Calculated properties

At the vdW-DF3-opt1 level, SrAuBi2 (100) (space group P4/nmm, No. 129) (4.7 Å thick film) shows a work function of 3.95 eV.
According to GGA-PBEsol, a slab cut parallel to the (010) plane of InPd4Sb3 (ca. 11 Å thick, in the ordered crystal's own setting, outermost Sb sites occupied by As) has a work function of 4.91 eV.
According to GGA-PBEsol, arsenic substituting for sulfur (AsS) (site 2 of 3) in a sheet of ordered SnS1.2Se0.8 (1 in every 12 substituted) has a work function of 6.03 eV.
According to DFT-LDA, RuAsSe (001) (space group P21/c, No. 14) (14.1 Å thick film) has a work function of 5.11 eV.
At the r²SCAN level, AgRu (11-20) (space group R-3m, No. 166) (5.4 Å thick film) shows a work function of 4.40 eV.
According to HISS, a (110) film of MoO2 (about 10 Å thick, with S for the outermost O) has a work function of 5.32 eV.
According to HSE, ZrPtZnIn (110) (space group F-43m, No. 216) (6.9 Å thick film) has a work function of 4.30 eV.
According to r2SCAN+SOC, ScZr4N4 (001) (space group I4/m, No. 87) (9.1 Å thick film) has a work function of 2.59 eV.
At the GGA-PBEsol level, a slab cut parallel to the (110) plane of Ru4CuAl5 (approximately 9 Å thick, {310} in cubic notation, with iridium replacing the outermost ruthenium) shows a work function of 4.55 eV.
At the GGA-PBEsol level, the (11-20) surface of Rh2Sn3 (space group P63/mmc) (8.3 Å film) shows a work function of 4.52 eV.
According to GGA-PBEsol, Mg3Y4Ru2 (110) (space group P2/m, No. 10) (10.2 Å thick film) has a work function of 3.21 eV.
According to HSE, Pd3Au2Al (010) (space group Cmmm, No. 65) (18.6 Å thick film) has a work function of 4.86 eV.
According to r2SCAN+SOC, BaHfAs2 (11-20) (space group R-3m, No. 166) (10.0 Å thick film) has a work function of 3.32 eV.
At the AM05 level, La2AsTe (110) (space group P4/mmm, No. 123) (12.5 Å thick film) shows a work function of 2.71 eV.
At the vdW-DF3-opt2 level, Pt5Zn (101) (space group P4/mmm, No. 123) (10.7 Å thick film) shows a work function of 5.36 eV.
At the HISS level, the (110) surface of InGaAsSb (space group P4mm) (16.1 Å film) shows a work function of 4.42 eV.
At the HISS+SOC level, a slab cut parallel to the (010) plane of Zr3Pt3ZnAl2 (t_film ≈ 12 Å, surface ∥ parent {10-10}_hex, Cu replacing the outermost Pt) shows a work function of 3.70 eV.
At the GGA-PBEsol level, MgPtIn (100) (space group I4mm, No. 107) (12.1 Å thick film) shows a work function of 4.04 eV.
At the r2SCAN+SOC level, ZrZn3 (0001) (space group P63/mmc, No. 194) (6.5 Å thick film) shows a work function of 4.10 eV.
At the GGA-PBEsol level, VMo2 (010) (space group Cmcm, No. 63) (6.5 Å thick film) shows a work function of 4.75 eV.
According to GGA-PBEsol, Y6MoSb2 (10-10) (space group P-62m, No. 189) (7.0 Å thick film) has a work function of 3.08 eV.
According to MS-PBEl, the (110) surface of MoCr (space group Pm-3m) (12.7 Å film) has a work function of 4.54 eV.
At the HSE level, Pd8AgZn2 (010) (space group Immm, No. 71) (10.3 Å thick film) shows a work function of 4.85 eV.
According to GGA-PBEsol, arsenic substituting for tellurium (AsTe) (2-fold site) in a sheet of GeTe (1 in every 16 substituted) has a work function of 4.59 eV.